Simulation summary

We ran PBEsol ΔSCF on r²SCAN+rVV10 geometries on a Ti atom (in C9H21O3Ti; bonded to 3 O, and to 3 O of the surface) of the adsorbed product of the step O-H* + Ti(OiPr)4 → O-Ti(OiPr)3* + iPrOH on chlorinated α-phase Al2O3(0001) bearing 5.1 terminal chlorine (Cl) and 5.1 bridging OH groups per nm² (surface concentration Γ = 0.73 nm⁻²) (remark: its lab check passed, but had no case like this; its calibration, in a metal, may not carry over; the product may have lower forms; less sure, as electrons probably drifted into a level that the hole pulls down; less sure for a transition metal in a compound) and found that its BE(Ti 2p3/2) relative to E_vac of the surface prior to adsorption (single-line experimental calibration) is 464.24 eV.
We ran r²SCAN ΔSCF on r²SCAN+rVV10 geometries on a surface Ti atom (bonded to 5 N, and to O of the adsorbate; 0.1 Å below the adsorbate-free surface's top heavy atom; one of 4 alike) beside the adsorbed product of the step W(CO)6 → W(CO)5* + CO* on clean TiN(100) surface (surface concentration Γ = 0.86 nm⁻²) (remark: its lab check passed, but had no case like this; the program warned about the relaxation's electronic state; its calibration, in a metal, may not carry over; the product may have lower forms) and found that its binding energy of the Ti 2p3/2 photoemission line (zero at the Fermi level, calibrated using one measured line) is 454.97 eV.
When a surface Ti atom (bonded to 5 O, and to Cl of the adsorbate; 1.6 Å below the adsorbate-free surface's top heavy atom; one of 2 alike) beside intact adsorbed TiCl4 on hydroxylated anatase TiO2(001) at a terminal OH coverage of 4.7 nm⁻² (surface concentration Γ = 0.78 nm⁻²) is calculated with PBEsol ΔSCF on r²SCAN+rVV10 geometries (remark: its lab check passed, but had no case like this; the real surface's full reconstruction is left out; its calibration, in a metal, may not carry over; a bond of the surface opens; less sure for a transition metal in a compound), the BE(Ti 2p3/2) relative to E_vac of the surface prior to adsorption (single-line experimental calibration) is 462.89 eV.
When a Ti atom (bonded to 4 Cl, and to O of the surface) of intact adsorbed TiCl4 on clean m-ZrO2(-111) (surface concentration Γ = 0.75 nm⁻²) is calculated with PBEsol ΔSCF on r²SCAN+rVV10 geometries (remark: its lab check passed, but had no case like this; its calibration, in a metal, may not carry over; less sure, as electrons probably drifted into a level that the hole pulls down; less sure for a transition metal in a compound), the BE(Ti 2p3/2) relative to E_vac of the surface prior to adsorption (single-line experimental calibration) is 462.80 eV.
When a surface Ti atom (bonded to 2 H and 9 Ti, and to C and N of the adsorbate; 0.3 Å above the adsorbate-free surface's top heavy atom; one of 2 alike) beside reacted SiMe3(NHSiMe3) (split into C6H12NSi2 (on Ti) and 7 × H (on Ti)) on clean Ti(0001) (surface concentration Γ = 0.84 nm⁻²) is calculated with RPBE ΔSCF on r²SCAN+rVV10 geometries (remark: its lab check passed, but had no case like this; other products may be lower), the binding energy of the Ti 2p3/2 photoemission line (zero at the Fermi level, calibrated using one measured line) is 454.11 eV and the E_B(Ti 2p3/2) − E_B(substrate Ti 2p3/2) is 0.37 eV.
We ran PBEsol ΔSCF on r²SCAN geometries on a Ti atom (bonded to 5 N at 2.04 to 2.13 Å and 1 O at 2.24 Å; bonded to the added O; 2.3 Å into the electrode from the electrode's outer plane that the polarization points away from) at O on N's site (3.5 Å into the electrode from the electrode's outer plane that the polarization points towards) in a stack of TiN(111)/o-Hf0.5Zr0.5O2/TiN(111) capacitor (remark: atoms' shifts narrowly missed their lab check; one small model of the interface; the stack's own moments are left out) and found that its Ti 2p3/2 CEBE (zero at E_F, scale calibrated to one measured line) is 455.50 eV, its Ti 2p core-electron binding energy (CEBE) minus its mean inside the electrode without the defect is -0.07 eV, its initial-state contribution to the Ti 2p core-level shift relative to the mean line position inside the electrode without the defect is -0.09 eV and its core-hole relaxation part of the Ti 2p chemical shift with respect to the average line inside the electrode in the pristine structure is 0.02 eV.
When a Ti atom (bonded to 1 N at 2.01 Å, 1 O at 2.01 Å, 1 C at 2.08 Å and 2 Al at 2.89 to 3.11 Å; bonded to the added N; in the electrode's outer plane) at interstitial N (0.3 Å outside the electrode's outer plane) in a stack of Ti3AlC(001)/amorphous HfO2/Ti3AlC(001) is calculated with PBEsol ΔSCF on r²SCAN geometries (remark: atoms' shifts narrowly missed their lab check; one small model of the interface; the stack's own moments are left out), the Ti 2p3/2 CEBE (zero at E_F, scale calibrated to one measured line) is 455.17 eV, the Ti 2p core-electron binding energy (CEBE) minus its mean inside the electrode without the defect is 0.56 eV, the initial-state contribution to the Ti 2p core-level shift relative to the mean line position inside the electrode without the defect is 0.61 eV and the core-hole relaxation part of the Ti 2p chemical shift with respect to the average line inside the electrode in the pristine structure is -0.05 eV.
When a surface Ti atom (bonded to H and 7 Si, and to C and Al of the adsorbate; 0.1 Å above the adsorbate-free surface's top heavy atom) beside reacted AlMeCl2 (inserted into a surface bond) on pristine (001) facet of C54-type TiSi2 (surface concentration Γ = 0.64 nm⁻²) is calculated with r²SCAN ΔSCF on r²SCAN+rVV10 geometries (remark: its lab check passed, but had no case like this; the thin slab distorts; the surface is metastable, as it has a lower form; its calibration, in a metal, may not carry over; other products may be lower), the binding energy of the Ti 2p3/2 photoemission line (zero at the Fermi level, calibrated using one measured line) is 453.91 eV.
We ran r²SCAN ΔSCF on a Ti atom (bonded to 6 N at 1.78 to 2.40 Å; bonded to the added N; in the electrode's outer plane) at N on O's site (2.0 Å into the amorphous ZrO2 from the electrode's outer plane) in a stack of amorphous ZrO2 sandwiched between TiN(001) electrodes with 5.2 additional O atoms/nm² (remark: atoms' shifts narrowly missed their lab check; one small model of the interface) and found that its Ti 2p3/2 CEBE (zero at E_F, scale calibrated to one measured line) is 455.52 eV and its Ti 2p core-electron binding energy (CEBE) minus its mean inside the electrode without the defect is 0.44 eV.